Q: What does Meep, on r2SCAN give for BaPd$_{2}$Cd$_{9}$ intermetallic (space group I4$_{1}$/amd)?
A: The wire-grid extinction ratio at 365 nm is 21.5 dB and the wire-grid transmittance at 365 nm is 67 %.

Task: estimate the Meep, on r2SCAN result for SmCu3Fe4O12 (space group Im-3).
Answer: wire-grid extinction ratio at 365 nm 14.3 dB and wire-grid transmittance at 365 nm 63 %

Task: estimate the Meep, on r2SCAN result for Co2ZnGe (space group Fm-3m).
Answer: wire-grid extinction ratio at 365 nm 17.3 dB and wire-grid transmittance at 365 nm 67 %

Q: What does Meep, on r2SCAN give for LiBa$_{4}$Pb$_{12}$ intermetallic (space group Im$\bar{3}$m)?
A: The wire-grid extinction ratio at 365 nm is 17.4 dB and the wire-grid transmittance at 365 nm is 64 %.

Q: What does Meep, on r2SCAN give for Mn$_{4}$Co$_{5}$Ga intermetallic (space group P4/mmm)?
A: The wire-grid extinction ratio at 365 nm is 36.8 dB and the wire-grid transmittance at 365 nm is 67 %.

Task: estimate the Meep, on r2SCAN with the gap of HSE06 result for tetragonal Ag₂HgSnTe₄ (space group I4̄, no. 82).
Answer: wire-grid extinction ratio at 365 nm 16.5 dB and wire-grid transmittance at 365 nm 71 %

Task: estimate the Meep, on r2SCAN result for Ca$_{11}$Cd$_{4}$In$_{9}$ intermetallic (space group Cmmm).
Answer: wire-grid extinction ratio at 365 nm 20.6 dB and wire-grid transmittance at 365 nm 65 %

Q: What does Meep, on r2SCAN give for MAX-phase GaTa$_{2}$C?
A: The wire-grid extinction ratio at 365 nm is 37.3 dB and the wire-grid transmittance at 365 nm is 64 %.

Q: What does Meep, on r2SCAN give for low-temperature covellite (CuS)?
A: The wire-grid extinction ratio at 365 nm is 6.9 dB and the wire-grid transmittance at 365 nm is 75 %.

Q: What does Meep, on r2SCAN give for iron cobalt germanide (Fe$_{2}$Co$_{3}$Ge) (space group P$\bar{3}$m1)?
A: The wire-grid extinction ratio at 365 nm is 32.5 dB and the wire-grid transmittance at 365 nm is 67 %.

Q: What does Meep, on r2SCAN give for gadolinium thorium arsenide (GdThAs$_{2}$) (space group R$\bar{3}$m)?
A: The wire-grid extinction ratio at 365 nm is 27.2 dB and the wire-grid transmittance at 365 nm is 66 %.

Task: estimate the Meep, on r2SCAN result for Ni3Si (space group Pm-3n).
Answer: wire-grid extinction ratio at 365 nm 21.5 dB and wire-grid transmittance at 365 nm 64 %

Task: estimate the Meep, on r2SCAN result for iron cobalt germanide (Fe$_{2}$Co$_{2}$Ge) (space group R$\bar{3}$m).
Answer: wire-grid extinction ratio at 365 nm 29.5 dB and wire-grid transmittance at 365 nm 66 %

Q: What does Meep, on r2SCAN give for strontium gallium silicide (Sr$_{4}$GaSi$_{3}$) (space group Pmm2)?
A: The wire-grid extinction ratio at 365 nm is 26.3 dB and the wire-grid transmittance at 365 nm is 65 %.

Task: estimate the Meep, on r2SCAN result for strontium nickel oxide (Sr$_{3}$Ni$_{2}$O$_{6}$) (space group I4/mmm).
Answer: wire-grid extinction ratio at 365 nm 4.6 dB and wire-grid transmittance at 365 nm 73 %

Task: estimate the Meep, on r2SCAN result for TaNiAl intermetallic (space group Amm2).
Answer: wire-grid extinction ratio at 365 nm 28.7 dB and wire-grid transmittance at 365 nm 65 %